DFT results

Sc6Mg2O [Fm-3m] | DFT-r2SCAN | real part of the dielectric function at 633 nm -7.4 | imaginary relative permittivity (2nk) at 633 nm 13
Au₂Pd₆BP [#148] | DFT-r2SCAN | real part of the dielectric function at 633 nm -0.11 | imaginary relative permittivity (2nk) at 633 nm 21
Al₂Ga₇Zn₂ [#12] | DFT-r2SCAN | real part of the dielectric function at 633 nm -47 | imaginary relative permittivity (2nk) at 633 nm 31
InZn₂Y₆ [#71] | DFT-r2SCAN | real part of the dielectric function at 633 nm -6.2 | imaginary relative permittivity (2nk) at 633 nm 13
Ga₂ZnLa₄ [#166] | DFT-r2SCAN | real part of the dielectric function at 633 nm -3.1 | imaginary relative permittivity (2nk) at 633 nm 19
In₂Ag₂Pd₂ZrMg [#115] | DFT-r2SCAN | real part of the dielectric function at 633 nm -3.1 | imaginary relative permittivity (2nk) at 633 nm 15
Al₆PtIr₅ [#65] | DFT-r2SCAN | real part of the dielectric function at 633 nm -2.0 | imaginary relative permittivity (2nk) at 633 nm 12
Sn₄PtNiCa₂ [#38] | DFT-r2SCAN | real part of the dielectric function at 633 nm 1.5 | imaginary relative permittivity (2nk) at 633 nm 20
Sc5AgGa4 [P4/mmm] | DFT-r2SCAN | real part of the dielectric function at 633 nm -1.7 | imaginary relative permittivity (2nk) at 633 nm 22
Mg4NiRh3 [R-3m] | DFT-r2SCAN | real part of the dielectric function at 633 nm -7.6 | imaginary relative permittivity (2nk) at 633 nm 16
ScTiAl6 [P4/mmm] | DFT-r2SCAN | real part of the dielectric function at 633 nm 9.7 | imaginary relative permittivity (2nk) at 633 nm 25
PdNiCaAs₂ [#119] | DFT-r2SCAN | real part of the dielectric function at 633 nm 1.7 | imaginary relative permittivity (2nk) at 633 nm 10
Al₅GaZn₆ [#65] | DFT-r2SCAN | real part of the dielectric function at 633 nm -20 | imaginary relative permittivity (2nk) at 633 nm 32
AcPt2Pb [Pmma] | DFT-r2SCAN | real part of the dielectric function at 633 nm -3.4 | imaginary relative permittivity (2nk) at 633 nm 21
Ni₂CeB₂C [#139] | DFT-r2SCAN | real part of the dielectric function at 633 nm 3.8 | imaginary relative permittivity (2nk) at 633 nm 22
ordered RhSn₀.₂₅Ge₀.₇₅ [#6] | DFT-r2SCAN | real part of the dielectric function at 633 nm 6.1 | imaginary relative permittivity (2nk) at 633 nm 20
Sn₂Mg₈Si [#12] | DFT-r2SCAN | real part of the dielectric function at 633 nm 0.71 | imaginary relative permittivity (2nk) at 633 nm 20
Pd₃NdS₄ [#223] | DFT-r2SCAN | real part of the dielectric function at 633 nm 8.4 | imaginary relative permittivity (2nk) at 633 nm 16
Sc2Ni9Sn [P4/mmm] | DFT-r2SCAN | real part of the dielectric function at 633 nm -6.7 | imaginary relative permittivity (2nk) at 633 nm 28
Pt₆Ba₂BAs [#166] | DFT-r2SCAN | real part of the dielectric function at 633 nm 2.3 | imaginary relative permittivity (2nk) at 633 nm 21
AgCu₈Mg₃ [#156] | DFT-r2SCAN | real part of the dielectric function at 633 nm -15 | imaginary relative permittivity (2nk) at 633 nm 8.3
CuPt₃Sr₂Sb₄ [#115] | DFT-r2SCAN | real part of the dielectric function at 633 nm -2.5 | imaginary relative permittivity (2nk) at 633 nm 8.4
Cu2ZnAl [P4/mmm] | DFT-r2SCAN | real part of the dielectric function at 633 nm 1.6 | imaginary relative permittivity (2nk) at 633 nm 25
InPdNi₄ [#216] | DFT-r2SCAN | real part of the dielectric function at 633 nm -8.5 | imaginary relative permittivity (2nk) at 633 nm 17